Calculated properties

FCC Al symmetric tilt grain boundary (Σ33, rotation axis [1-10], GB plane (225)) by GGA-PBEsol (remark: the same calculation in r2SCAN missed its lab check; a lower structure may exist; may depend on the cell's size) -> interfacial energy of the grain boundary 0.362 J m-2
aqueous conversion of [Fe(OH)2(H2O)4]⁺ (distorted octahedral, sextet) to [Fe(OH)2(H2O)3]⁺ (trigonal bipyramidal, sextet), H₂O(l) used to balance the equation by ωB97M-V/SMD//B3LYP-D4 with no outer waters (remark: not checked against measurements) -> ΔG°(25 °C) 7.4 kJ mol⁻¹
dissociation of gaseous La(SH)3 into La(SH)2 and SH by B2GP-PLYP-D3(BJ)//ωB97X-D3(BJ) (remark: not checked against measurements) -> bond dissociation energy D_0 4.00 eV
Cl_O defect in a-In-Ga-Zn-O with a cation ratio of In:Ga:Zn = 3:1:1, O site with original O–In bond lengths of 2.10, 2.18, 2.23 and 2.40 Å, EF at the CBM, referenced to ½Cl2 and ½O2 by r²SCAN (remark: a learned potential made the glass; not checked against measurements; one site in one model) -> formation energy of the defect in the +1 charge state 0.83 eV
m-HfO2(-111) fluorinated to 18.3 F per nm², reaction Hf* + 4 F* + 2 H(Me2amd)(g) → Hf vacancy + HfF2(Me2amd)2(g) + 2 HF(g) (Me2amd = N,N'-dimethylacetamidinate) at a top Hf atom (originally bonded to already come out onto the surface, 6.3 Å from its site, and has 6 F), rebuilt surface structure, A_cell = 1.31 nm² by RPBE//r2SCAN+rVV10 (remark: r2SCAN+rVV10 missed its lab check on which materials etch; the surface has many rebuilt forms, and lower ones may exist; the surface is metastable, as it has a lower form) -> ΔE_overall per atom removed 2.26 eV
amorphous Ga-Zn oxide (Ga:Zn = 1:5), O atom (bonded to 1 Ga and 2 Zn; 3.28 Å from the defect) at an O vacancy holding one H (charge +1; as H on metal; the missing O was bonded to 4 Zn; nearest metals Zn at 1.8 Å, Zn at 1.9 Å, Zn at 1.9 Å, Zn at 2.7 Å and Ga at 3.8 Å) by LAK on r2SCAN geometries (remark: such values missed their lab check; a learned potential made the glass) -> ¹⁷O C_Q 3.97 MHz
(001)Si/Si2N2O structure, O atom (bonded to 2 Si at 1.60 to 1.62 Å with an angle of 116°; 2.6 Å from the defect's centre; 4.1 Å into the amorphous Si2N2O from the interface) at a Si dangling bond (backed by two N and one O) with added OH (charge 0; 3.9 Å into the amorphous Si2N2O from the interface) in a stack by HSE06 ΔSCF (remark: atoms' shifts narrowly missed their lab check; one small model of the interface) -> EB − ⟨EB⟩ for O 1s (average taken inside the amorphous Si2N2O without the defect) 0.74 eV
gaseous Mo(PMe3), name: (trimethylphosphine)molybdenum by ωB97M-V//ωB97X-D3(BJ) (remark: a ground state's spin is unsure) -> cation relaxation energy (E_relaxed − E_neutral geometry) -0.09 eV, change in anion energy upon geometry optimization from the neutral structure 0.00 eV
the gas-phase dissociative electron attachment e⁻ + COF2 → FCO + F⁻ by B2GP-PLYP-D3(BJ)//ωB97X-D3(BJ) (remark: not checked against measurements) -> thermochemical threshold at 0 K 1.75 eV
monoclinic ordered In0.125Al0.875N (Cm), B_N, alloy with ordered site occupancy, 2a crystallographic site with 4 adjacent aluminum atoms, 1.94 Å away on average by HSE -> zero-phonon transition energy for hole capture by the q = -1 defect 2.56 eV, reorganisation energy λ for hole capture by a centre of charge -1 0.73 eV, average phonon energy for hole capture in charge state -1 69 meV, lower-bound Huang-Rhys factor for capture of a hole by the defect with charge -1 10.6, classical barrier height Eb for nonradiative h⁺ capture at q = -1 1.15 eV, luminescence band maximum for radiative capture of a hole by the defect with charge -1 1.83 eV
near-interface V_N, Si3N4 on the polar faces of GaN, 1.4 Å into the GaN from interface 1, the Ga face, (0001), of GaN against Si3N4, total charge +2, reaction: H in the N vacancy → the vacancy + H on a nearby anion by HISS (remark: one path at one site in one model; not checked against measurements) -> activation energy of the forward reaction 2.61 eV, back-reaction barrier, Eb,rev 1.59 eV, energy of the final state relative to the initial state 1.03 eV
tetragonal copper dialuminide (I4/mcm), Cu_Al-V_Al pair by r²SCAN (remark: not checked against measurements; a lower path may exist) -> activation volume of migration in the basal plane -1.1 Å3, Vineyard prefactor of the jump rate, basal-plane hop 42 THz, magnitude of the imaginary frequency at the saddle point for basal-plane migration 3.5 THz
amorphous In-Ga-Zn oxide (In:Ga:Zn = 3:1:2), In atom (bonded to 5 O and 1 H; to 6 O without the defect; 1.87 Å from the defect) at an O vacancy holding one H (charge -1; as H on metal; the missing O was bonded to 2 In and 2 Zn; nearest metals In at 1.3 Å, In at 1.7 Å, In at 2.8 Å, Zn at 3.8 Å and Ga at 3.8 Å) by r²SCAN (remark: not checked against measurements; a learned potential made the glass; metals trap two of the electrons, and in HSE06 such forms are almost never as stable as charge +1; without the cell's charged background, about 0.2 eV higher per unit of positive charge; with the core hole its sign may differ) -> initial-state chemical shift of the In 1s binding energy from its mean in the defect-free film 0.21 eV, initial-state indium 1s core-electron binding energy minus that of the same atom without the defect 0.32 eV
adatom of aluminum on the Al–Ru-terminated (112) facet of Ru2Al3 in the Os2Al3 structure, lowest-energy termination, no surface reconstruction by r²SCAN (remark: not checked against measurements; a lower path may exist; uses lower magnetic states in which it wasn't relaxed; this ideal face wouldn't be stable in equilibrium) -> Vineyard attempt frequency across [-110] 38 THz, size of the imaginary frequency along the reaction coordinate at the transition state, jump across [-110] 2.5 THz
orthorhombic Al6Re (Cmcm), C_i by PBEsol + defect scattering theory (remark: not checked against measurements; only the initial slope, as a whole at.% may add far less; a host atom left its site as it relaxed) -> Tr(Δρ0)/(3c) (c → 0) 101 μΩ cm per at.%
aqueous MoO2(OH)-OMoO2OH + HF2⁻ reaction (Mo–O cleavage, MoO3 cluster model), plus 3 explicit H2O, etchant conc. 1 M, route beginning with attachment of the incoming group to the metal by ωB97M-V/SMD//B3LYP-D4 (remark: this method missed its lab check; in ωB97M-V/SMD it lies below a neighboring minimum, so is no barrier from that side; includes the metal's uptake of water; the metal may hold too few waters; forms with a further bridge, which can be much lower, were left out) -> ΔG‡ for Mo-O bond cleavage via TS3 measured from the separated reactants at 25 °C -7.5 kJ mol⁻¹
bimolecular gas-phase exchange NbCl5 + Si2H6 → NbHCl4 + SiH3SiH2Cl by transition-state theory with Eckart tunneling on ωB97M-V//ωB97X-D3(BJ) (remark: not checked against measurements) -> log10 k_HPL at 100 °C (k in cm³/molecule/s) -23.9, log10 k_HPL at 200 °C (k in cm³/molecule/s) -21.9, log10 k_HPL at 300 °C (k in cm³/molecule/s) -20.5, log10 k_HPL at 400 °C (k in cm³/molecule/s) -19.6
gallium zinc oxide (amorphous, 1 Ga per 2 Zn), Zn atom (bonded to 4 O at 1.97 to 2.06 Å), quenched structure 2, no defects by r²SCAN (remark: such values missed their lab check; a learned potential made the glass) -> ⁶⁷Zn quadrupolar coupling constant C_Q 16.6 MHz, quadrupolar asymmetry parameter ηQ 0.85
wurtzite AlN with Be on 8.33% of the cation sites and Zr on 8.33% of the cation sites, stress-free, one quasi-random Al40Be4Zr4N48 cell, single domain by HSE (remark: the same calculation in r2SCAN+rVV10 missed its lab check) -> piezoelectric tensor component d33 8.9 pm/V, piezoelectric tensor component d31 -3.4 pm/V, piezoelectric tensor component d15 -2.6 pm/V, effective piezoelectric coefficient d33,f of a clamped film along c 6.18 pm/V
Si substituting for Mo at the coincidence interface of tetragonal MoSi2(110) with N-terminated wurtzite AlN(000-1), one antisite atom per 0.71 nm², 4:9 coincidence of surface cells, 0.1° rotation, AlN strained by -2.8% and -3.1% by RPBE (remark: not checked against measurements; an idealized interface, with no sites tried inside the AlN) -> impurity segregation energy at the most favourable site with respect to a substitutional lattice site in bulk MoSi2 (negative = exothermic) -4.46 eV
methylated amorphous SiO2 with 2.8 Si-CH3/nm² and 1.4 OH/nm² (model of SiOCH), reaction [C4H9O3P]H* + Ru(EtCp)2 → [C4H9O3P]Ru(EtCp)* + EtCpH (Ru(EtCp)2 = bis(ethylcyclopentadienyl)ruthenium) at a full inhibitor layer of butylphosphonic acid (bound by BuPO3H2 + OH* → PC4H10O3* + H2O; 0.7 per nm²), in-plane cell area 1.45 nm², pressure of the gas 10 Pa by transition-state theory on optB88-vdW//r2SCAN+rVV10 (remark: not checked against measurements; one patch of a glass that a learned potential made; the slab may have a lower form; with estimated vibrations) -> Arrhenius parameter Ea for the rate constant from the adsorbed state at 250 °C 1.79 eV, log10 of the surface reaction rate constant relative to the adsorbed state, k in s⁻¹, T = 250 °C -4.0, log10 of the reverse rate constant in s⁻¹ at 250 °C 5.1, activation energy from the local Arrhenius slope for gaseous product desorption at 250 °C 1.38 eV, decadic logarithm of the rate constant for release of the gaseous product from the surface in s⁻¹ at 250 °C 6.0, decadic logarithm of the reaction probability per incident molecule at 250 °C -12.2
2×1 reconstruction of Si(100) with one OH and one H coadsorbed on each dimer and OH at the same end of every dimer in a row, reaction BuSH → SBu* + H* (by S-H scission, opening one of the surface's Si-Si bonds; BuSH = butanethiol), in-plane cell area 1.18 nm², pressure of the gas 10 Pa by transition-state theory on ωB97M-V//r2SCAN+rVV10 (remark: r2SCAN+rVV10 missed its lab check on sticking probabilities; with estimated vibrations) -> log10 of the surface reaction rate constant relative to the adsorbed state, k in s⁻¹, T = 250 °C -5.4
HfO2 (Pbcn, SG 60) with indium at 6.25% of cation sites, charge neutrality being kept by oxygen vacancies at 1.56% of oxygen sites, fully relaxed Hf30In2O63 supercell, one special quasi-random structure by GGA-PBEsol (remark: not checked against measurements) -> shortest axis of the pseudocubic unit cell 4.920 Å, intermediate pseudocubic lattice parameter 5.207 Å, longest pseudocubic lattice parameter 5.701 Å
the gas-phase dissociation AlMe3(OH2)⁺ → AlMe2(OH2) + CH3⁺ by ωB97M-V//ωB97X-D3(BJ) (remark: not checked against measurements) -> dissociation energy at 0 K 5.47 eV